{"compound": "Ti2Rh3Cu", "space_group": "P-3m1", "method": "DFT (r2SCAN)", "formation energy from the elements [eV/atom]": -0.7}
{"compound": "Bi12Pd4Ba", "space_group": "Im-3", "method": "r2SCAN+rVV10", "formation energy from the elements [eV/atom]": -0.3}
{"compound": "Na3Mg2P5O16", "space_group": "P2/c", "method": "DFT (r2SCAN)", "formation energy from the elements [eV/atom]": -2.6}
{"compound": "BiTi2As", "space_group": "P6_3/mmc", "method": "DFT (r2SCAN)", "formation energy from the elements [eV/atom]": -0.7}
{"compound": "In5Rh3Mg2", "space_group": "C2/c", "method": "DFT (r2SCAN)", "formation energy from the elements [eV/atom]": -0.4}
{"compound": "W2Y2O9", "space_group": "P-1", "method": "DFT (r2SCAN)", "formation energy from the elements [eV/atom]": -3.0}
{"compound": "Sc3ZnO", "space_group": "P63/m", "method": "DFT (r2SCAN)", "formation energy from the elements [eV/atom]": -1.5}
{"compound": "Ga3Mo2Ta4C3", "space_group": "C2/c", "method": "DFT (r2SCAN)", "formation energy from the elements [eV/atom]": -0.4}
{"compound": "PdPtCuAu", "space_group": "P4mm", "method": "DFT (r2SCAN)", "formation energy from the elements [eV/atom]": -0.1}
{"compound": "ScBr3", "space_group": "C2/m", "method": "r2SCAN+rVV10", "formation energy from the elements [eV/atom]": -2.0, "expt.": "ScBr3 (R-3): formation enthalpy = -711.8 kJ/mol, or -1.844 eV/atom (298 K)"}
{"compound": "C4H12Cl3N4O2Rh", "space_group": "P-1", "method": "r2SCAN+rVV10", "formation energy from the elements [eV/atom]": -0.4}
{"compound": "FeTi5Sb2", "space_group": "I4/mcm", "method": "DFT (r2SCAN)", "formation energy from the elements [eV/atom]": -0.4}